When a Si-on-Al substitution in Mo2CuNiAl8 (P4/mmm, tetragonal) (1 in 16) is calculated with DFT (LDA), the density of states within about 0.4 eV of the Fermi level is 0.193 states/eV per atom. When a (010) slab of RhCo4 (Immm, orthorhombic) (3.5 Å film) is calculated with DFT-PBEsol, the net magnetic moment is 1.7 μB/atom. When Cl substituting for S (site 5 of 6) in Mo4S6SeTe (P3m1) (1 in 18) is calculated with PET-OMat-S+D3(BJ) (machine-learned potential), the substitution energy is 0.5 eV. When a neutral O interstitial in rutile-type silica (24-atom cell, Si-rich) is calculated with MACE-MPA-0 (machine-learned potential), the formation energy is 9.5 eV. We ran SevenNet-0 (machine-learned potential) on BePdF6 (R-3, rhombohedral) and found that its lowest optical phonon at the zone centre (negative if imaginary) is -149.7 cm⁻¹. We ran PBE+D3(BJ) on Sn2S3Se (P2/m, monoclinic) and found that its lattice constant a is 6.416 Å, its lattice constant b is 3.709 Å and its lattice constant c is 11.73 Å. When a neutral Al vacancy (4-fold site) in GaAlO3 (P1, triclinic) (30-atom cell) is calculated with DFT-PBEsol, the mean outward shift of the defect site's first shell of neighbours is 0.173 Å and the largest shift of a host atom is 0.229 Å. When the (100) surface of Sr2CuO2Br2 (I4/mmm) (10.0 Å film) is calculated with DFT-PBE, the surface energy is 0.8 J/m2. We ran DFT-PBEsol on a (11-20) slab of CoCu3 (R-3m, rhombohedral) (5.0 Å film) and found that its net magnetic moment is 0.4 μB/atom. We ran PET-OMAD-S (machine-learned potential) on chalcopyrite silver thiogallate and found that its formation energy is -0.5 eV/atom. As measured, it has a formation enthalpy of -302.8 kJ/mol (298 K, EMF). When a 2D form of In4TeSeS2 (Pm, monoclinic) (2 layers) is calculated with r2SCAN+D3(BJ), the computed band gap is 1.5 eV. When the (010) surface of Al3As2Sb (Imm2) (18.8 Å film) is calculated with PBE+D3(BJ), the electron affinity is 4.3 eV. When Al substituting for Ru in RuIrO4 (P-421m) (1 in 4) is calculated with MACE-MPA-0 (machine-learned potential), the substitution energy is -4.1 eV. We ran DFT-PBEsol on Al5P3As2 (R3m) and found that its computed widest gap near the Fermi level is 1.223 eV and its computed gap between filled and empty levels is 1.223 eV. We ran PBE+D3(BJ) on a Mo-on-Bi substitution in bismuth pentafluoride (I4/m, tetragonal) (1 in 4) and found that its net spin moment of the cell is 0.926 μB and its largest spin moment on one atom is 0.149 μB. When In2GaAl2Sb5 (Imm2, orthorhombic) is calculated with PET-OMat-S (machine-learned potential), the formation energy is -0.1 eV/atom.